Calculated properties

crystal & symmetry & case & functional & cubic forces at classical thermal displacements percent of harmonic & four phonon percent of heat carrying phonons scattering & tunnelling percent of conductivity \\
\hline
Sr2CrPaS6 & P21/c & at 600 K & r2SCAN & 25 & 13 & 19 \\